{"compound": "NbRh(001) slab", "space_group": "P21/m, no. 11", "system": "9.7 Å thick film", "method": "GAM", "DOS within ~0.2 eV of EF [states/eV per atom]": 0.922}
{"compound": "Ag2GaPdY4(10-10) slab", "space_group": "R-3m, no. 166", "system": "7.2 Å thick film", "method": "r²SCAN", "DOS within ~0.2 eV of EF [states/eV per atom]": 0.680}
{"compound": "trititanium aluminide (Ti3Al)", "space_group": "I4/mmm, no. 139", "system": "(100) surface, 7.9 Å thick film", "method": "PBEsol", "DOS within ~0.2 eV of EF [states/eV per atom]": 1.305}
{"compound": "GeHfTa(001) slab", "space_group": "P4/nmm, no. 129", "system": "22.2 Å thick film", "method": "MGGAC", "DOS within ~0.2 eV of EF [states/eV per atom]": 0.683}
{"compound": "Ta2Ni3", "space_group": "P4/nmm", "method": "LDA", "DOS within ~0.2 eV of EF [states/eV per atom]": 0.515}
{"compound": "LaP2Ru2(101) slab", "space_group": "I4/mmm, no. 139", "system": "3.8 Å thick film", "method": "PBEsol", "DOS within ~0.2 eV of EF [states/eV per atom]": 1.035}
{"compound": "Nb2Ru3Ti(10-10) slab", "space_group": "P-3m1, no. 164", "system": "11.4 Å thick film", "method": "HSE06", "DOS within ~0.2 eV of EF [states/eV per atom]": 0.543}
{"compound": "N4NbZr3(11-20) slab", "space_group": "R-3m, no. 166", "system": "8.0 Å thick film", "method": "PBEsol", "DOS within ~0.2 eV of EF [states/eV per atom]": 0.542}
{"compound": "AgSbSn2(11-20) slab", "space_group": "R-3m, no. 166", "system": "6.3 Å thick film", "method": "SCAN+rVV10", "remark": "doubtful", "DOS within ~0.2 eV of EF [states/eV per atom]": 0.505}
{"compound": "LiNi2Si", "system": "(110) film, about 10 Å thick, with Cd for the outermost Li", "method": "r²SCAN", "DOS within ~0.2 eV of EF [states/eV per atom]": 0.559}
{"compound": "InLaMgSr(110) slab", "space_group": "P4mm, no. 99", "system": "5.6 Å thick film", "method": "PBEsol", "DOS within ~0.2 eV of EF [states/eV per atom]": 1.360}
{"compound": "Pd2AuAgSn4", "space_group": "P-3m1", "method": "LDA", "DOS within ~0.2 eV of EF [states/eV per atom]": 0.380}
{"compound": "Ga4RhSc5(110) slab", "space_group": "P4/mmm, no. 123", "system": "9.3 Å thick film", "method": "HSE12", "DOS within ~0.2 eV of EF [states/eV per atom]": 0.468}
{"compound": "AlMo4Nb2Ti", "space_group": "R-3m, no. 166", "method": "r²SCAN+SOC", "DOS within ~0.2 eV of EF [states/eV per atom]": 0.894}
{"compound": "CaIn4Zn", "system": "(110)-oriented film, ≈13-Å-thick layer with the outermost Ca substituted by Mg, indices in the ordered crystal's lattice basis", "method": "r²SCAN", "DOS within ~0.2 eV of EF [states/eV per atom]": 0.329}
{"compound": "SrInP", "space_group": "P4/nmm", "system": "(110) surface, 9.1 Å film", "method": "r²SCAN", "remark": "doubtful", "DOS within ~0.2 eV of EF [states/eV per atom]": 0.230}
{"compound": "zirconium carbosulfide MAX phase(11-20) slab", "system": "6.8 Å thick film", "method": "PBEsol", "DOS within ~0.2 eV of EF [states/eV per atom]": 0.557}
{"compound": "Al3La3Si(010) slab", "space_group": "Imm2, no. 44", "system": "8.8 Å thick film", "method": "PBEsol", "DOS within ~0.2 eV of EF [states/eV per atom]": 0.925}
{"compound": "CoNi2Cu", "space_group": "R-3m", "system": "(11-20) surface, 3.7 Å film", "method": "BEEF-vdW", "DOS within ~0.2 eV of EF [states/eV per atom]": 1.320, "electron spin polarization in an energy window around EF [%]": -75.60, "largest on-site spin moment [μ_B]": 1.931}
{"compound": "Ca2Mg3Y", "space_group": "P4/mmm, no. 123", "method": "r²SCAN", "DOS within ~0.2 eV of EF [states/eV per atom]": 0.919}
{"compound": "Au2V3(110) slab", "space_group": "I4/mmm, no. 139", "system": "4.3 Å thick film", "method": "LDA", "DOS within ~0.2 eV of EF [states/eV per atom]": 0.902}
{"compound": "Al2Cu3Ti(10-10) slab", "space_group": "P63/mmc, no. 194", "system": "7.1 Å thick film", "method": "HSE06", "DOS within ~0.2 eV of EF [states/eV per atom]": 0.446}
{"compound": "Mo3Nb4Ru2", "space_group": "P-3m1, no. 164", "method": "r²SCAN+rVV10", "DOS within ~0.2 eV of EF [states/eV per atom]": 0.626}
{"compound": "AlCaPt", "system": "(10-10)-oriented film, ≈12-Å-thick layer with the outermost Ca substituted by Sr, indices in the ordered crystal's lattice basis", "method": "PBEsol", "remark": "doubtful", "DOS within ~0.2 eV of EF [states/eV per atom]": 0.536}
{"compound": "Ga4Mg2Y(001) slab", "space_group": "C2/c, no. 15", "system": "8.6 Å thick film", "method": "PBEsol", "DOS within ~0.2 eV of EF [states/eV per atom]": 0.560}
{"compound": "AuPt2(0001) slab", "space_group": "P-3m1, no. 164", "system": "13.9 Å thick film", "method": "r²SCAN", "DOS within ~0.2 eV of EF [states/eV per atom]": 0.985}
{"compound": "CNb6P2", "space_group": "C2/m, no. 12", "method": "r²SCAN", "DOS within ~0.2 eV of EF [states/eV per atom]": 0.429}
{"compound": "AgAu4Nb(110) slab", "space_group": "P4/mmm, no. 123", "system": "4.1 Å thick film", "method": "r²SCAN+SOC", "remark": "doubtful", "DOS within ~0.2 eV of EF [states/eV per atom]": 0.395}
{"compound": "CoSn4(010) slab", "space_group": "Ccce, no. 68", "system": "5.7 Å thick film", "method": "r²SCAN", "remark": "doubtful: this method may have relaxed the cell to another structure than the given one", "DOS within ~0.2 eV of EF [states/eV per atom]": 0.540}
{"compound": "Sc4AgZn", "space_group": "P4/mmm", "system": "(101) surface, 9.4 Å film", "method": "PBEsol", "DOS within ~0.2 eV of EF [states/eV per atom]": 1.578}
{"compound": "CNNb2", "space_group": "P-6m2, no. 187", "method": "r²SCAN", "DOS within ~0.2 eV of EF [states/eV per atom]": 0.412}
{"compound": "CrPd4", "space_group": "I4/m", "system": "(110) surface, 4.3 Å film", "method": "r²SCAN", "remark": "not the ground state", "DOS within ~0.2 eV of EF [states/eV per atom]": 0.945, "electron spin polarization in an energy window around EF [%]": 54.36, "largest on-site spin moment [μ_B]": 3.422}